First-principles data

[r²SCAN] h-BN [#194], H-vacancy pair (H_i–V_N), at the measured lattice, charge -1, C1 but nearly Cs symmetry: H-B bond distance at the defect site = 1.168 Å, net spin magnetic moment = 1 μ_B
[r²SCAN] diamond cubic Si [Fd-3m], B on Si's site next to interstitial H, charge 0, C3v symmetry: H–B bond length at the defect (64-site supercell, single k-point) = 1.338 Å, net spin magnetic moment = 0 μ_B